Calculated properties

Formula; System; Functional; Remark; O K-edge NEXAFS peak position (5th of 5) [eV]
a-GaZnO (Ga:Zn = 5:1); "O atom (neighbours Ga at 1.84 Å (which has 4 O), Zn at 2.04 Å (3 O), Zn at 2.06 Å (4 O), Zn at 2.10 Å (5 O); 2.65 Å from the defect) at an O vacancy (charge 0; the missing O was bonded to 1 Ga and 2 Zn; nearest metals Ga at 1.5 Å, Zn at 1.6 Å, Zn at 2.5 Å, Ga at 3.2 Å and Ga at 3.5 Å), broadening = 1 eV, energy calibrated to expt. ZnO peak"; LAK with a full core hole on r2SCAN geometries; "such values missed their lab check; a learned potential made the glass"; 546.4